Calculated properties

| compound | space group | case | method | remark | result |
|---|---|---|---|---|---|
| α-cristobalite SiO2(101) with 4.9 single silanols per nm² | - | band of the C-C stretch of CH bonded to two C and Hf (the higher in wavenumber of 2 such; 4 modes per cell) at the reacting site after the step O-H* + HfCp2Me2 → O-Hf(C5H5)2Me* + CH4, 1.6 nm² cell | PBEsol | the product may have lower forms | mean bond distance of the stretching bonds 1.418 Å |
| Pb adatom on Ru(0001) | - | - | r2SCAN+rVV10 | the program warned about an electronic state | distance to the closest Ru atom at the transition state for the easiest surface hop 2.74 Å; hTS of the easiest hop (zero at the clean surface's outermost atom) 2.36 Å; Bader partial charge at the lowest-barrier hop's transition state 0.39 e; magnitude of the adatom's Hirshfeld spin moment at the transition state of the lowest-barrier hop 0.00 μ_B |
| platinum dialuminide | Fm-3m | interstitial chlorine (Cl_i) diffusion, in its equilibrium configuration Cl kicks out a host Pt atom and occupies its site | PBEsol on rescaled r2SCAN geometries | not checked against measurements; the lowest interstitial has a host atom off its site, which may take a high barrier to reach; in the undisturbed crystal it would dissolve less, bind to vacancies much more strongly and perhaps move faster; an unconverged hop may be higher; reaching this path from the most stable site may cost more | classical energy barrier to three-dimensional migration (no ZPE) 2.19 eV; energy barrier to diffusion in 3D with zero-point vibrational energy from r2SCAN 2.19 eV |
| gas-phase formation of NbH4F and AlH2F from NbH3F2 and AlH3 via ligand exchange | - | - | ωB97X-D3(BJ) | - | length of the newly formed Nb–H bond in the first product 1.70 Å; Nb–H Mayer bond order in the first product (new bond) 0.95; q_Hirshfeld(Nb) in product 1 0.75 e; Al–F internuclear separation for the new bond in the second-listed product 1.66 Å; Mayer bond order (MBO) of the newly formed Al–F bond in the second product 1.08; partial atomic charge of aluminum in the second product (Hirshfeld method) 0.61 e |
| SiF2I2* → SiFI2* + F* on Si/Ti-terminated Ti5Si3(0001) | - | - | r2SCAN+rVV10//rev-vdW-DF2 | the same calculation in rev-vdW-DF2 missed its lab check; run without spin, with rev-vdW-DF2's change with spin added; the program warned about an electronic state; the barrier may be too low, as DFT didn't follow the whole path; it probably has a faster way to split | TS energy vs. gas-phase reactant -2.45 eV |
| hydroxylated (0001) slab of wurtzite ZnO (bridging OH: 5.6 nm⁻²) | - | surface O atom (bonded to 2 Zn, and to Al of the adsorbate; 0.2 Å above the adsorbate-free surface's top heavy atom) beside the adsorbed product of the step O-H* + AlMe2(OiPr) → O-AlMe(OiPr)* + CH4, surface coverage 0.92 nm⁻² | r2SCAN+rVV10 | the slab has an unscreened polarization field; the product may have lower forms | minimum O–Zn bond length 1.95 Å; largest bond length d(O–Zn) 2.14 Å; surface–adsorbate O–Al bond length 1.74 Å |
| 4H-silicon carbide | P63mc | scandium at the silicon position complexed with the fluorine interstitial, 4H polytype, charge -2, Cs symmetry, local vibrational mode: the highest of 4, mostly of atoms other than the defect's F | HSE06 at r2SCAN's lattice | - | harmonic frequency 1060 1/cm |
| bare a-InGaZnO4 | - | one impact of a neutral 15 eV Ar atom, incident along the normal, aimed at a point 0.1 Å from the middle of the widest gap between the top atoms, trajectory axis 1.13 Å from O sitting 1.8 Å below the top and 1.83 Å from Zn sitting 2.4 Å below the top, slab temperature 0 K, depth below the host's uppermost atom (above it counts as negative) | r2SCAN molecular dynamics | one trajectory, not a mean; a learned potential made the glass | distance of the incident particle from the nearest target atom 1.3 fs into the simulation 3.33 Å; distance of the incident particle from the nearest target atom 8.9 fs into the simulation 2.73 Å; distance of the incident particle from the nearest target atom 16.7 fs into the simulation 2.18 Å; distance of the incident particle from the nearest target atom 25.1 fs into the simulation 1.90 Å; distance of the incident particle from the nearest target atom 34.9 fs into the simulation 2.26 Å; distance of the incident particle from the nearest target atom 46.1 fs into the simulation 2.02 Å |
| rutile germanium dioxide | - | arsenic at the germanium position complexed with gallium at the germanium position, charge 0, atom: O with 1 As at 1.80 Å, 1 Ge at 1.92 Å and 1 Ga at 1.97 Å, 1.8 Å from the defect | r2SCAN ΔSCF | such values missed their lab check | O 1s XPS chemical shift relative to the defect-free host 0.06 eV; initial-state O 1s binding-energy shift with respect to the pristine crystal 0.08 eV; final-state relaxation contribution to the O 1s BE shift from the perfect-lattice value -0.02 eV |
| SiH2Cl2* → SiH2Cl* + Cl* reaction on PF3-precovered (3.1 PF3/nm²) RuSi(110) of CsCl type with Ru/Si termination | - | surface cell area 0.97 nm² | rev-vdW-DF2 | the barrier may be too high, as the path starts above the reactants' lowest state | length of the breaking Cl-Si bond in the transition state 2.48 Å; ν_imag of the transition state (magnitude, slab frozen) 41 1/cm; net adsorbate charge at the transition state from Bader analysis -0.17 e; ZPE correction to the forward barrier 0.03 eV |
| H-terminated diamond(001)-(2×1) | - | reaction H* + H* → H2(g) (recombinative desorption) at the two atoms of one dimer (C-H and C-H), 1.01 nm² surface cell | HSE06-D3(BJ)//r2SCAN+rVV10 | r2SCAN+rVV10 missed its lab check on barriers; a spin crossing wasn't calculated; its electronic state is in doubt; the saddle may be that of another motion | activation barrier, largest rise from a minimum to a saddle 4.70 eV; back-reaction barrier (largest minimum-to-saddle climb) 0.80 eV |
| β-Si3N4(0001) with 6.0 Si-H and 6.0 NH per nm² | - | etch step (*N)2(*NH)SiH + HCl(g) → (*N)2(*NH)SiCl + H2(g) (HCl replacing H), 1.50 nm² cell | r2SCAN+rVV10 | this method missed its lab check on barriers | activation energy Ea with respect to the adsorbed reactant state 1.47 eV; ETS (relative to separated reactants) 1.13 eV; Ea,rev (from adsorbed products) 2.16 eV |
| thermal ALD of Rh on Rh(111) from Rh(Me-amd)(CO)2, then HCOOH | - | doses: 10 Pa for 2 s then 100 Pa for 10 s, with 5 s purges, Me-amd: N,N'-dimethylacetamidinate | a mean-field microkinetic model on RPBE//rev-vdW-DF2 (worse than guessing on published processes) | this model missed its lab check; the model has no sink for the precursor's carbon, so any that stays limits growth; self-limited growth, with solid C favoured; not yet steady; growth that counts as self-limited may still rise with the dose | net growth per cycle of rhodium at a deposition temperature of 200 °C 0.25 atoms/nm²; net growth per cycle of rhodium at a deposition temperature of 300 °C 1.8 atoms/nm² |
| amorphous indium gallium oxide with an atomic In:Ga ratio of 1:1 | - | Ga atom (bonded to 4 O; 2.28 Å from the defect) at interstitial H (charge +1; as a hydroxyl; nearest metals Ga at 2.3 Å, Ga at 2.5 Å, In at 2.7 Å, In at 2.8 Å and Ga at 3.3 Å) | r2SCAN | not checked against measurements; a learned potential made the glass; includes a lasting rearrangement of the glass; without the cell's charged background, about 0.2 eV higher per unit of positive charge; with the core hole its sign may differ | Ga 1s XPS binding energy shift (initial-state approximation) referenced to the mean of all Ga sites in the defect-free film -0.10 eV; Ga 1s binding energy shift in the initial-state approximation, relative to the same atom without the defect -0.04 eV |
| monoclinic β polymorph of Ga2O3 (C2/m) with Ga-site V doping (site fraction 8.33%, dopant density 3.2×10²¹/cm³) | - | neutral dopant in a periodic supercell, site coordinated by 6 O, undoped r2SCAN lattice parameters, without SOC | r2SCAN | not checked against measurements | EV(doped) − EV(undoped) with the host cores aligned -0.029 eV; unfolded weight at the valence band edge Ev 98 %; V share of the VB edge 0.3 %; VBM spin splitting (minority − majority) 0.006 eV; shift of the conduction band minimum on doping, referenced to the host atomic cores 0.228 eV; Bloch character retained by the conduction band edge 92 % |
| hydroxylated hexagonal La2O3(0001) (10.0 OH/nm²) | - | C atom (bonded to 3 H and C; one of 2 alike) of intact adsorbed acetylacetone (enol), surface coverage 0.83 nm⁻² | HSE06 ΔSCF on r2SCAN+rVV10 geometries | its lab check passed, but had no case like this; one of several forms of this termination; the surface is metastable, as it has a lower form; at best metastable, as a reacted form is lower; a bond of the surface opens; a little less sure, as it converged slowly | C 1s core ionization energy (relative to the vacuum level of the surface with no adsorbate, calibrated using one experimental peak) 288.67 eV |